DFT results

Within r²SCAN+rVV10, the band of the Si-O stretch of OH bonded to Si (mixed with the motion of the slab's own bonds; bend of OH bonded to Si; the higher in wavenumber of 2 such; 2 modes per cell) at the reacting site after the step O-H* + SiMe2(NMe2)2 → O-SiMe2(NMe2)* + HNMe2 on (101)-oriented alpha-cristobalite SiO$_2$ with 4.9 Q3 Si-OH surface sites per nm² (in-plane cell area of 1.6 nm²) (remark: such values missed their lab check in r2SCAN+rVV10; the product may have lower forms) is found to have a min. harmonic freq. in the band of 966 1/cm and a harmonic frequency ω of the band's highest-frequency mode of 973 1/cm.